With TASK, we obtain for CH₄N₂O (P2₁2₁2) (under 2 GPa pressure) a hole mass (harmonic mean over directions) of 3.990 m_e. Calculations on AlRe₄W (F4̄3m) with HSE yield a density of states within about 0.2 eV of the Fermi level of 0.694 states/eV per atom, an elastic constant C11 of 371.0 GPa, an elastic constant C12 of 273.7 GPa and an elastic constant C44 of -133.1 GPa. Calculations on O₄SiSn (F4̄3m) with RPA@r2SCAN yield a formation energy of -2.2 eV/atom. With HSE, we obtain for PtAuPb2 (Pmma) a density of states within about 0.2 eV of the Fermi level of 0.339 states/eV per atom.